Within HSE06, orthorhombic TiV (Imma, no. 74) (remark: doubtful: the cell's symmetry or starting geometry may have kept it from a lower structure) is found to have a density of states within about 0.2 eV of the Fermi level of 0.821 states/eV per atom and a mean Fermi velocity of 3.291 10⁵ m/s.
Within PBEsol, orthorhombic LaZr3 (Cmmm, no. 65) is found to have a computed band gap of 0.00 eV.